First-principles data

Task: estimate the DFT (PBEsol) result for Fe3Co4 (R-3).
Answer: mean spin polarisation of the phonon-limited current 97 %, phonon-limited current spin polarization P, maximized over direction 98 %, magnitude of the mean spin polarization P of the phonon-limited conductivity 97 % and electron-phonon resistivity at 300 K along the direction of highest conductivity 2.70 μΩ·cm

Task: estimate the DFT (PBEsol) result for tetragonal Co$_{4}$GeMn$_{3}$ (I4/mmm, no. 139).
Answer: mean spin polarisation of the phonon-limited current 100 %, phonon-limited current spin polarization P, maximized over direction 100 %, magnitude of the mean spin polarization P of the phonon-limited conductivity 100 % and electron-phonon resistivity at 300 K along the direction of highest conductivity 40.81 μΩ·cm

Task: estimate the DFT (PBEsol) result for orthorhombic Fe$_{3}$Ga$_{4}$Sc$_{2}$ (Fmmm, no. 69).
Answer: mean spin polarisation of the phonon-limited current 47 %, phonon-limited current spin polarization P, maximized over direction 70 %, magnitude of the mean spin polarization P of the phonon-limited conductivity 47 % and electron-phonon resistivity at 300 K along the direction of highest conductivity 28.19 μΩ·cm

Q: What does DFT (PBEsol) give for monoclinic Co$_{2}$Fe$_{6}$Mn (C2/m, no. 12)?
A: The mean spin polarisation of the phonon-limited current is -2 %, the phonon-limited current spin polarization P, maximized over direction is 15 %, the magnitude of the mean spin polarization P of the phonon-limited conductivity is 2 % and the electron-phonon resistivity at 300 K along the direction of highest conductivity is 16.48 μΩ·cm.

Q: What does DFT (PBEsol) give for Co7Pt6 (R-3m)?
A: The mean spin polarisation of the phonon-limited current is 93 %, the phonon-limited current spin polarization P, maximized over direction is 94 %, the magnitude of the mean spin polarization P of the phonon-limited conductivity is 93 % and the electron-phonon resistivity at 300 K along the direction of highest conductivity is 8.70 μΩ·cm.